compound; space group; method; remark; energy relative to the composition-weighted average of Ag₉Cu and Au₉Cu in their P2/m forms [meV atom⁻¹]
Ag4Au5Cu; P2/m; r²SCAN+SOC; doubtful: it includes the strain energy of another functional's geometry; -75.20